DFT results

trigonal Sn3STe2 (space group No. 164), -1% uniaxial strain along [0001]
functional: SevenNet-0 (machine-learned potential)
remark: without LO-TO splitting
highest-frequency Γ mode without LO–TO splitting: 186 cm^-1

rhombohedral InCu3O2 (space group No. 166), at 2.5 GPa
functional: GGA-PBEsol
unit-cell parameter a: 5.635 Å
unit-cell edge length c: 9.684 Å
D_calc: 6.314 g cm⁻³
average nearest-neighbour interatomic distance: 1.923 Å
shortest O–X distance (X in the first shell): 1.829 Å
maximum distance from O to its first-shell neighbors: 1.829 Å